| formula | space group | functional | result |
|---|---|---|---|
| CuZnSi2O6 | R3 | SevenNet-l3i5 (machine-learned potential) | elastic constant C44 6.28 GPa; Poisson's ratio (Voigt–Reuss–Hill average) 0.412 |
| ordered AlAs0.25Sb0.75 | R3m | PET-OMat-S (machine-learned potential) | elastic constant C44 26.44 GPa; Poisson's ratio (Voigt–Reuss–Hill average) 0.260; theoretical Vickers hardness (H_v, empirical model) 4.484 GPa; isotropic aggregate V_P 4.792 km/s; speed of sound (shear waves, polycrystal) 2.728 km/s; θ_D^el 295.5 K |